Simulation summary

Formula  Space group  observed  Method  Result
Cr2UO6  P-31m  Cr2UO6 (phase not stated): density 7.31 g/cm³ (calculated from X-ray cell, powder X-ray diffraction)  r²SCAN  volumetric mass density 7.29 g/cc; energy above the lowest-energy combination of other phases -24 meV atom⁻¹; E_coh 6.09 eV atom⁻¹
Nd₂TiN₂S₂  #42  -  r²SCAN  volumetric mass density 5.98 g/cc; energy above the lowest-energy combination of other phases -23 meV atom⁻¹
GeSi₃O₈  #5  -  r²SCAN  volumetric mass density 2.75 g/cc; energy above the lowest-energy combination of other phases 29 meV atom⁻¹; E_coh 6.08 eV atom⁻¹
double perovskite barium indium niobate  -  -  r²SCAN  volumetric mass density 6.70 g/cc; energy above the lowest-energy combination of other phases -61 meV atom⁻¹; E_coh 5.90 eV atom⁻¹
HgGaBSe4  Pc  -  r2SCAN+rVV10  volumetric mass density 6.14 g/cc; energy above the lowest-energy combination of other phases 36 meV atom⁻¹; E_coh 3.35 eV atom⁻¹
LiZnAl6  Fm-3m  -  GGA-PBEsol  volumetric mass density 3.05 g/cc; N(EF) 0.40 per eV per atom
CaNbO3  Pnma  -  r²SCAN  volumetric mass density 4.92 g/cc; energy above the lowest-energy combination of other phases 62 meV atom⁻¹; E_coh 6.47 eV atom⁻¹; N(EF) 0.33 per eV per atom
Tl2BiInS4  Imma  -  r²SCAN  volumetric mass density 7.00 g/cc; energy above the lowest-energy combination of other phases 51 meV atom⁻¹; E_coh 3.13 eV atom⁻¹
WMoC₂  #187  -  r²SCAN  volumetric mass density 12.15 g/cc; energy above the lowest-energy combination of other phases 2 meV atom⁻¹; E_coh 7.37 eV atom⁻¹; N(EF) 0.17 per eV per atom
Cs₂(N₃)Cl  #139  -  r²SCAN  volumetric mass density 3.44 g/cc; energy above the lowest-energy combination of other phases 24 meV atom⁻¹; E_coh 3.69 eV atom⁻¹
LaTcOsGe₂  #119  -  r2SCAN+rVV10  volumetric mass density 10.07 g/cc; energy above the lowest-energy combination of other phases 70 meV atom⁻¹; E_coh 5.99 eV atom⁻¹; N(EF) 0.77 per eV per atom
Ba₄Zn₅As₂O₆  #139  -  r²SCAN  volumetric mass density 6.24 g/cc; energy above the lowest-energy combination of other phases 104 meV atom⁻¹; E_coh 3.99 eV atom⁻¹; N(EF) 0.04 per eV per atom